Simulation summary

When PtZrSe3Te [Pm] is calculated with rev-vdW-DF2, the volume is 24 Å³ per atom.

We ran HSE06+D3 on C18H8N4O2 [C2/m] (at p = 1 GPa) (remark: doubtful) and found that its mean electron effective mass is 1.30 electron masses.

We ran r2SCAN meta-GGA on Na1 Sb1 [P2_1/c] and found that its mean electron effective mass is 0.30 electron masses.

When Zr2CoGe [P21/m] (-1% biaxial strain in the (010) plane) is calculated with r2SCAN meta-GGA, the volume is 18 Å³ per atom.

We ran HSE06+BSE on Al1 Ca2 Nb1 O6 [Fm-3m] and found that its binding energy of the lowest direct exciton is 0.691 eV and its refractive index at 589 nm with excitons is 2.213.

When Ba2GaNbO6 [P4/mmm] (-2.4% uniaxial strain along [100], other dimensions held) is calculated with GW (G₀W₀@PBEsol), the calculated band gap is 2.3 eV.

We ran DD-PBE0 on orthorhombic perovskite yttrium orthoscandate (+0.5% [100] uniaxial strain) and found that its calculated smallest direct gap is 6.602 eV and its median energy of the optical transitions is 10.58 eV.

When Ag1 Bi2 Cl1 S3 [P2_1/m] ((001) plane strained biaxially by -1%) is calculated with PET-OMAD-S (machine-learned potential), the energy relative to the unstrained cell is 0.919 meV/atom and the mean in-plane stress, positive in tension is -0.662 GPa.

When Mo1 Pt3 [R-3m] is calculated with EAM (force field), the shear modulus (Hill average) is 45.17 GPa, the Young's modulus (Hill average) is 127.3 GPa, the elastic constant C11 is 318.1 GPa, the elastic constant C12 is 202.6 GPa, the elastic constant C13 is 183.3 GPa and the elastic constant C33 is 324.3 GPa.

We ran PBEsol+DMFT on MnNi2InN [P4/mmm] and found that its largest lasting moment of a d shell in the paramagnet is 2.719 μB and its largest instantaneous moment of a d shell is 3.065 μB.

We ran BEEF-vdW on Ni1 Ru2 Sn3 [Cmmm] (constrained to the Fe2NiSn3 lattice) and found that its net magnetic moment is 0.2 μB per atom.

When C28H12F4N4O2S2 [P-1] (at p = 4 GPa) is calculated with r²SCAN+D3(BJ) (remark: doubtful: the cell isn't fully relaxed), the hole mass (harmonic mean over directions) is 0.863 m_e.